Calculated properties

Nb6CuAsP in P-6 was studied in r2SCAN+SOC, where its DOS within ~0.2 eV of E<sub>F</sub> equals 0.842 states/eV per atom.

Br1 I3 La2 O4 Y2 in I4mm was studied in r2SCAN+D3(BJ), where its volume per atom equals 24 Å3/atom.

HfMo5 in Cmmm was studied in PET-OMat-S (machine-learned potential), where its E<sub>form</sub> equals -0.1 eV atom⁻¹.

SrCaAg<sub>2</sub>O<sub>4</sub> (strontium calcium silver oxide) in C2/c was studied in SevenNet-0+D3(BJ) (machine-learned potential), where its Voigt–Reuss–Hill shear modulus equals 35.31 GPa, its Young's modulus (Voigt–Reuss–Hill average) equals 93.27 GPa, its frequency of the highest optical mode at Γ in the computed cell equals 466.7 cm-1, its total energy with respect to the P-1-ordered phase equals 1.612 meV atom⁻¹, its Voigt-Reuss-Hill Poisson ratio ν<sub>VRH</sub> equals 0.321 and its polycrystalline P-wave velocity equals 4.756 km s⁻¹.

C<sub>6</sub>H<sub>12</sub>N<sub>2</sub>PdS<sub>4</sub> in P-1 was studied in DD-r2SCANH, where its computed direct band gap equals 4.726 eV.

Co1 Rh3 S4 Sb4 in R3 (keeping the CoRh<sub>3</sub>As<sub>4</sub>S<sub>4</sub> lattice) was studied in GW (G₀W₀@r2SCAN), where its computed direct band gap equals 1.801 eV.

Within SevenNet-l3i5 (machine-learned potential), La<sub>2</sub>MnIr<sub>4</sub>As<sub>3</sub> (lanthanum manganese iridium arsenide) in P-4m2 (remark: not the ground state) is found to have a single-crystal elastic constant C44 of 38.20 GPa, a Voigt-Reuss-Hill Poisson ratio ν<sub>VRH</sub> of 0.375, a polycrystalline P-wave velocity of 3.893 km s⁻¹, a polycrystalline transverse sound velocity of 1.743 km s⁻¹ and an elastic Debye temperature θ<sub>D</sub> of 219.7 K.

Ta5W3 in R32 was studied in HSE06, where its DOS within ~0.2 eV of E<sub>F</sub> equals 0.688 states/eV per atom.